Within ωB97M-V//ωB97X-D3(BJ), gaseous GaBr2(thf) (name: dibromo(tetrahydrofuran)gallium) (remark: not checked against measurements) is found to have an adiabatic ionization energy of 6.21 eV. Within r2SCAN-D4//ωB97X-D3(BJ), gaseous AsN (name: arsenic mononitride) is found to have an adiabatic ionization energy of 11.28 eV. gaseous Fe(C2H4)(CO)2 (name: dicarbonyl(ethylene)iron) was studied in ωB97M-V//ωB97X-D3(BJ) (remark: not checked against measurements), where its adiabatic ionization energy equals 6.42 eV. gaseous AsCl2(NHMe) (name: dichloro(methylamino)arsine) was studied in B2GP-PLYP-D3(BJ)//ωB97X-D3(BJ) (remark: not checked against measurements; the ion is at best metastable), where its adiabatic ionization energy equals 8.97 eV.